Within binary-encounter-Bethe (BEB) theory on G0W0 levels//ωB97X-D3(BJ), gaseous GeEt3 (name: triethylgermanium) (remark: this method missed its lab check) is found to have a peak electron-impact TICS of 22.8 Å².